DFT results

amorphous InGaZnO₄ cooled from the melt at 270 K/ps, O atom (bonded to 1 In and 2 Zn; to 1 In and 3 Zn without the defect; 3.55 Å from the defect) at an O vacancy holding two H (charge +2; as one H on metal and a hydroxyl; the missing O was bonded to 2 In, 1 Ga and 1 Zn; nearest metals Ga at 1.7 Å, Zn at 2.2 Å, In at 2.3 Å, In at 2.3 Å and In at 3.7 Å)
functional: HSE06 on r2SCAN geometries
remark: such values missed their lab check; a learned potential made the glass
¹⁷O C_Q: 4.58 MHz